According to DFT-r2SCAN, Ta at the Rh(111)/α-quartz SiO2(0001) coincidence interface with O-terminated SiO2 (preferred site, area per solute 0.81 nm², surface cell ratio 13:4, relative rotation 13.9°, residual SiO2 strain -1.5% / -1.5%) (remark: an idealized interface, with no sites tried inside the SiO2) has a d_min(Ta-O) at the Ta solute of 1.99 Å, a d_min(Ta-Rh) at the Ta solute of 2.69 Å, a net Bader charge of the Ta solute of 2.03 e and a V_Vor(Ta solute) of 12.9 Å^3.